Calculations on triclinic Mn2V2O3F9 (P1) with DFT-r2SCAN yield a highest spin magnetic moment among all atomic sites of 3.830 Bohr magnetons.
Calculations on monoclinic Sn3CoLi10O12 (C2) with DFT-r2SCAN yield a highest spin magnetic moment among all atomic sites of 2.680 Bohr magnetons.
Experimentally, MnAl2O4 (Fd-3m) has an ordered moment of 3.58 μB (spinel, for Mn, 4.2 K, tetrahedral site, inversion 0.042, not corrected for inversion, neutron diffraction). With DFT-PBEsol, we obtain for manganese(II) aluminate spinel a highest spin magnetic moment among all atomic sites of 3.803 Bohr magnetons.
Calculations on monoclinic NiFeO2 (P2/m) with DFT (LDA) yield a highest spin magnetic moment among all atomic sites of 3.563 Bohr magnetons.